DFT results

Within PBEsol, substitutional silicon on the arsenic site in V3As2Se3 (P-62m, no. 189) (sublattice concentration 1/6) (remark: not the ground state) is found to have a density of states within about 0.4 eV of the Fermi level of 0.805 states/eV per atom, a spin polarisation near the Fermi level of 30.81 %, a net spin moment of the cell of 8.18 μB and a largest spin moment on one atom of 0.907 μB. Within PBEsol, a neutral tin vacancy defect in a sheet of zirconium tin telluride ZrSnTe4 (supercell size: 36 atoms) is found to have a density of states within about 0.4 eV of the Fermi level of 0.356 states/eV per atom. Substitutional tin on the gallium site in indium gallium antimonide In2GaSb3 (P3m1, no. 156) (sublattice concentration 1/4) was studied in PBE+D3(BJ), where its density of states within about 0.4 eV of the Fermi level equals 0.129 states/eV per atom. Zr3CN2 (P-3m1) was studied in PBE, where its density of states within about 0.4 eV of the Fermi level equals 0.298 states/eV per atom. Within PBE, the Nb-Mo compound NbMo2 (P-3m1, no. 164) is found to have a density of states within about 0.4 eV of the Fermi level of 0.596 states/eV per atom. the molybdenum phosphide MoP (P3m1, no. 156) was studied in AM05, where its density of states within about 0.4 eV of the Fermi level equals 0.417 states/eV per atom. Substitutional cobalt on the iron site in orthorhombic FeTe2 (12.5% Co doping) was studied in PBEsol, where its density of states within about 0.4 eV of the Fermi level equals 0.458 states/eV per atom. Within PBEsol, a neutral zirconium antisite on the tantalum site in zirconium tantalum carbide Zr2TaC3 (P-3m1, no. 164) (supercell size: 24 atoms) is found to have a density of states within about 0.4 eV of the Fermi level of 0.228 states/eV per atom. Substitutional zirconium on the lutetium site in B2 LuAu (Pm-3m, no. 221) (25% Zr doping) was studied in PW91, where its density of states within about 0.4 eV of the Fermi level equals 0.731 states/eV per atom. Within PBE, substitutional gallium on the iron site (site 1 of 2) in Fe-Co-Pt compound Fe3Co5Pt2 (P4/mmm, no. 123) (8.33% Ga doping) is found to have a density of states within about 0.4 eV of the Fermi level of 0.848 states/eV per atom, a spin polarisation near the Fermi level of -53.71 %, a net spin moment of the cell of 67.68 μB and a largest spin moment on one atom of 2.788 μB. Pt2Co5Ni (Immm) was studied in PBEsol, where its density of states within about 0.4 eV of the Fermi level equals 1.137 states/eV per atom, its spin polarisation near the Fermi level equals -59.96 %, its largest spin moment on one atom equals 1.835 μB and its energy of mixing from PtNi3 and PtCo3 in the Cmmm structure equals -4.684 meV/atom. Within revPBE, substitutional sodium on the strontium site in SrCaC2As4 (Pmmm, no. 47) (sublattice concentration 1/4) is found to have a density of states within about 0.4 eV of the Fermi level of 0.184 states/eV per atom. Pt4SSe6Te (P3m1, no. 156) was studied in optB88-vdW, where its density of states within about 0.4 eV of the Fermi level equals 0.267 states/eV per atom. Substitutional silver on the titanium site (site 3 of 3) in titanium tantalum aluminum carbide Ti3Ta3Al2C4 (P3m1, no. 156) (16.7% Ag doping) was studied in r2SCAN+D3(BJ)-ATM, where its density of states within about 0.4 eV of the Fermi level equals 0.327 states/eV per atom. Within optB88-vdW, the Ti-Mo-Al compound TiMo3Al3 (R3, no. 146) is found to have a density of states within about 0.4 eV of the Fermi level of 0.793 states/eV per atom. Within PBEsol, LiFe6Si2Ge2 (R3m, no. 160) is found to have a density of states within about 0.4 eV of the Fermi level of 0.726 states/eV per atom, a spin polarisation near the Fermi level of -58.20 %, a largest spin moment on one atom of 1.563 μB and an energy of mixing from LiFe6Ge4 and LiFe6Si4 in the R-3m structure of 7.652 meV/atom. Within PBE, Ag substituting for Ni in CoNiSn4 (P4/mmm) (1 in 4) is found to have a density of states within about 0.4 eV of the Fermi level of 0.536 states/eV per atom. Within r2SCAN+D3(BJ)-ATM, LuRuB4 (Pbam) is found to have a density of states within about 0.4 eV of the Fermi level of 0.180 states/eV per atom. Within r2SCAN+rVV10, substitutional scandium on the tungsten site (site 1 of 3) in TaW3S4Se4 (P3m1, no. 156) (sublattice concentration 1/9) is found to have a density of states within about 0.4 eV of the Fermi level of 0.306 states/eV per atom. Ta substituting for Zr in Zr2TiN3 (P-3m1) (1 in 8) was studied in PBE, where its density of states within about 0.4 eV of the Fermi level equals 0.347 states/eV per atom. Within PBEsol, the niobium vanadium oxide NbV3O8 (P2/m, no. 10) is found to have a density of states within about 0.4 eV of the Fermi level of 0.476 states/eV per atom, a spin polarisation near the Fermi level of 90.89 % and a largest spin moment on one atom of 1.466 μB. Within optB88-vdW, Ti2CN (P4/mmm, no. 123) is found to have a density of states within about 0.4 eV of the Fermi level of 0.309 states/eV per atom. Within r2SCAN+rVV10, the Sr-Li-Sn compound SrLiSn (P63/mmc, no. 194) is found to have a density of states within about 0.4 eV of the Fermi level of 0.157 states/eV per atom. Pt2Ni6GeSi3 (Pm, no. 6) was studied in LDA (remark: doubtful: the average over energy may be far from the value at the Fermi level itself, and can even change the other way), where its density of states within about 0.4 eV of the Fermi level equals 0.378 states/eV per atom.